Within r²SCAN, a dilute La solute in L10 FePt [P4/mmm] (remark: it replaces Fe) is found to have an enthalpy of solution at saturation of 3.18 eV and a ΔV of 18.9 Å³ per solute atom. Within r²SCAN, a complex of substitutional Al on the Ge site and substitutional Y on the Ge site in alpha-quartz GeO2 (remark: Al_Ge–Y_Ge can rearrange into a lower defect; the host may rearrange around Al_Ge–Y_Ge(+2)) is found to have a trap level E_t − E_v (+2/0) of -0.45 eV. the (001) SrLaBi2S6 surface [P21/c] (Bi (out of BiS) termination above S, S (out of BiS) and Sr) was studied in r²SCAN+rVV10, where its specific surface energy equals 0.81 J/m2. the (0001) minrecordite CaZn(CO3)2 surface (a half layer of Zn termination above CO3) was studied in r²SCAN, where its specific surface energy equals 0.74 J/m2. the (10-14) α-FeF3 surface (F termination above FeF, from the bulk band edges) was studied in r²SCAN+U, where its IP equals 11.28 eV. The (110) surface of Ge-fresnoite (Ba2TiGe2O8) [P4bm] (GeO termination above 2 O, from the bulk band edges) was studied in HSE, where its CBM depth below vacuum equals 1.96 eV. Within r²SCAN+rVV10 with HSE06 band edges, antisite Te on the Sb sublattice in CdAlSbTe [R3m] (defect formation energy minimized over growth conditions) is found to have a formation energy at the VBM for charge state +1 of -0.46 eV, a formation energy at the VBM for charge state 0 of 1.31 eV and a formation energy at the VBM for charge state -1 of 3.19 eV. the (0001) ilmenite TiSnO3 surface (Sn termination above 3 O, from the bulk band edges) was studied in HSE, where its CBM depth below vacuum equals 2.91 eV.